Simulation summary

| Formula | Space group | Case | measured | Theory | Remark | Result |
|---|---|---|---|---|---|---|
| AuHgCd2 | I4/mmm | (100) surface | - | r²SCAN | - | γ_surf 0.37 J/m2 |
| calcium yttrium hydride CaYH₄ | P4/mmm, no. 123 | - | - | r²SCAN | - | formation energy -0.70 eV atom⁻¹ |
| rubidium indium bismuth antimonide Rb₃In₃BiSb₂ | P4/nmm, no. 129 | - | - | r²SCAN+rVV10 | - | bandwidth of hyperbolic dispersion 0.68 eV; C* 10; CIE 1976 lightness (L*) 73; CIE a* -5; b* (yellowness/blueness) 9; lowest of the three principal plasma energies 0.69 eV |
| BeZn₂Te₂Se | Cmc2₁, no. 36 | - | - | DD-RSH-CAM with spin-orbit coupling | - | calculated difference between the lowest direct and fundamental band gaps (E_dir − E_g) in DD-RSH-CAM 0.06 eV |
| InBeKSiS₄ | C2, no. 5 | - | - | r²SCAN with independent particles and HSE06's gap, where absorption reaches 1 per μm | by direct transitions alone, 0.27 eV above the indirect gap | E(α = 1 μm⁻¹) 3.11 eV |
| spinel zinc cobaltite | - | - | - | r²SCAN | - | ε_∞ (r2SCAN) 6.82 |
| CaYCu₂Sn₂ intermetallic | P3m1, no. 156 | - | - | r²SCAN | - | magnetic moment 0.00 μ_B/atom |
| alpha′-digallium trisulfide | Cc, no. 9 | - | formation enthalpy = -122.8 kcal/mol (298 K) | r²SCAN+rVV10 | - | formation energy -0.82 eV atom⁻¹ |